Computed values

HSE run on ordered Hf0.5Zr0.5O2 (Pc, no. 7), N–Si defect pair (NO–SiHf), polar orthorhombic phase, Hf and Zr in alternate (001) planes, charge 0, spin 1/2, on the O site with 2 Hf and 1 Zr at a mean 2.11 Å, about C1 symmetry, nucleus: O with 1 Si at 1.72 Å, 1 Hf at 2.18 Å and 1 Zr at 2.52 Å, 2.4 Å from the atom with the most spin (remark: this charge is never the stable one) finished: principal ¹⁷O hyperfine value (smallest in size) = -19.4 MHz, principal ¹⁷O hyperfine value (middle in size) = -19.9 MHz, principal ¹⁷O hyperfine value (largest in size) = -58.1 MHz, core-polarization part of the isotropic ¹⁷O hyperfine coupling = 10.3 MHz
optB88-vdW//rev-vdW-DF2 run on HCO adsorbed on (111)-oriented rhodium after prior adsorption of 1.3 C₅H₅ groups per nm², 1.57 nm² cell (remark: the same calculation in rev-vdW-DF2 missed its lab check on clean surfaces) finished: formation energy (against CH4(g), H2O(g) and H2(g)) = 1.09 eV
HSE06 on r²SCAN geometries run on amorphous indium gallium zinc oxide with an atomic ratio of In:Ga:Zn = 3:2:1, Ga atom (bonded to 4 O at 1.80 to 1.90 Å), defect-free, quenched sample 7 (remark: such values missed their lab check; a learned potential made the glass) finished: quadrupole coupling C_Q of ⁷¹Ga = 19.3 MHz
HSE run on MgZn7Se8 (F-43m), K on Zn's site, an ordered alloy, on the 4b site with 4 Se neighbours at a mean 2.47 Å (remark: may be too deep; a lower state may be missing; the host's gap may be too narrow; a less sure level; not checked against measurements) finished: transition level above valence band (+1/0) = 0.24 eV, transition level below conduction band (+1/0) = 2.26 eV, transition level above valence band (0/-1) = 0.51 eV, transition level below conduction band (0/-1) = 1.99 eV
rev-vdW-DF2 run on reaction Co(iPr-amd)2* → Co(CH3CH(CH3)NC(CH2)NCH(CH3)CH3)(iPr-amd)* + H* on Si-terminated CoSi2(111) precovered with 0.7 iPr-amd per nm², 1.49 nm² cell, iPr-amd: N,N'-diisopropylacetamidinate (remark: this method missed its lab check on clean surfaces' barriers; the barrier may be far too high, as the path may not begin at the reactant's lowest pose) finished: activation barrier from the adsorbed reactant = 1.45 eV, energy of the transition state relative to the gas-phase reactant = -0.07 eV
transition-state theory on RPBE with PBEsol's prefactor run on single Co adatom on the Al(111) surface whose outermost layer is one-quarter Mo (remark: not checked against measurements; the adatom is metastable, as it's lower once it enters or rearranges the surface; the adatom is partly embedded, or the surface buckles under it; functionals disagree on its spin; the added element's arrangement is assumed) finished: rate per path of hopping in the easiest direction (25 °C) = 0.00035 s⁻¹, rate per path of hopping in the easiest direction (100 °C) = 0.65 s⁻¹, rate per path of hopping in the easiest direction (250 °C) = 3400 s⁻¹, rate per path of hopping in the easiest direction (400 °C) = 390000 s⁻¹
HSE06 on r²SCAN geometries run on amorphous In-Ga-Zn oxide (In:Ga:Zn = 1:2:1), O atom (bonded to 2 Ga and 1 Zn; 3.01 Å from the defect) at an O vacancy (charge 0; the missing O was bonded to 2 In, 1 Ga and 1 Zn; nearest metals Zn at 1.7 Å, In at 2.1 Å, In at 2.1 Å, Ga at 2.5 Å and In at 3.3 Å) (remark: such values missed their lab check; a learned potential made the glass) finished: quadrupole coupling C_Q of ¹⁷O = 6.24 MHz
HSE06 on r²SCAN+rVV10 geometries run on parallel bilayer of CdI2-type ZnBr2 on SnSe2 in AbC BcA stacking, sites lettered from the bottom, anions in capitals, strained to a common lattice (remark: not checked against measurements) finished: valence band maximum relative to the vacuum above (at 0.24 of the way from Γ to M) = -6.376 eV, share of the valence band maximum on layer 1 from the bottom = 100 %, share of the valence band maximum on layer 2 from the bottom = 0.00 %, conduction band minimum relative to the vacuum above (at M) = -4.967 eV, share of the conduction band minimum on layer 1 from the bottom = 99 %, share of the conduction band minimum on layer 2 from the bottom = 1 %